Computed values

Pd13Sn2 [P-1] was studied in GGA-PBEsol, where its V/N equals 15.1 Å³ per atom.

Within GGA-PBEsol, Ir4Mo11La [#71] (near configuration) (remark: doubtful: the cell's symmetry or starting geometry may have kept it from a lower structure) is found to have a D(E) averaged from about 0.4 eV below to about 0.4 eV above E_F of 1.128 states/eV per atom and a pair binding energy (negative = bound) of -0.698 eV.